Compound & System & Functional & Remark & Result \\
\hline
densified amorphous SiO2 & one He atom & transition-state theory on r2SCAN on r2SCAN+rVV10 geometries & not checked against measurements; the glass is a bond-switching model; uncertain by an order of magnitude or more; a real film may be far more permeable & 5-cell median of log₁₀ permeability at 25 °C in the dilute limit, with permeability in mol·m/(m²·s·Pa) -22.9; 5-cell median of log₁₀ permeability at 200 °C in the dilute limit, with permeability in mol·m/(m²·s·Pa) -19.3; 5-cell median of log₁₀ permeability at 400 °C in the dilute limit, with permeability in mol·m/(m²·s·Pa) -17.5; 5-cell median of log₁₀ permeability at 900 °C in the dilute limit, with permeability in mol·m/(m²·s·Pa) -15.7 \\
porous organosilicate glass (SiCOH) with two methyl groups to three Si (modelled as Si27C18O45H54) & one NH3 molecule, at one cell's bottleneck, centred 2.45 Å from the nearest atom of the undisturbed glass, closest contact H to H 2.29 Å & transition-state theory on r2SCAN+rVV10 & not checked against measurements; the glass is a bond-switching model; the top is approximate, as no saddle converged; uncertain by an order of magnitude or more; a real film may be far more permeable & log10 of that cell's dilute-gas permeability in mol/(m s Pa) at 25 °C -11.0; log10 of that cell's dilute-gas permeability in mol/(m s Pa) at 200 °C -12.1; log10 of that cell's dilute-gas permeability in mol/(m s Pa) at 400 °C -12.5 \\